Simulation summary

Compound & System & Theory & Result \\
\hline
TaO(OH)$_2$-OTaO(OH)$_2$(aq) & prior to attack on the bond marked by the dash & B3LYP-D4/C-PCM & length of the Ta–O bond to the leaving group 1.925 Å \\
first TS in the Ta-O bond-breaking reaction of HF$_2$⁻(aq) with the Ta$_2$O$_5$ model cluster TaO(OH)$_2$-OTaO(OH)$_2$ & 3 further explicit waters, etchant at 1 mol/L, a path on which the metal first binds the new group; at this point: Ta-F forms and H transfer & B3LYP-D4/C-PCM & length of the Ta–O bond to the leaving group 1.926 Å; imaginary frequency magnitude 52 cm-1; Ta···F distance for the bond being formed 3.062 Å; bond angle between the attacking and departing groups 82 degrees \\
first transition state in the aqueous cleavage of the Ta-O bond of TaO(OH)2-OTaO(OH)2 (a cluster model of Ta2O5) by HF2⁻ with NH4⁺ & 3 further explicit waters, etchant at 1 mol/L, its parts already together, a path on which the metal first binds the new group; at this point: Ta-F forms & B3LYP-D4/C-PCM & length of the Ta–O bond to the leaving group 1.914 Å; imaginary frequency magnitude 59 cm-1; Ta···F distance for the bond being formed 2.959 Å; bond angle between the attacking and departing groups 77 degrees \\
gaseous TaOCl⁺ & doublet, cation of: chlorooxotantalum & ωB97X-D3(BJ) & Ta–O interatomic distance 1.666 Å; Ta–Cl interatomic distance 2.200 Å; bond angle ∠(Cl–Ta–O) 105 degrees \\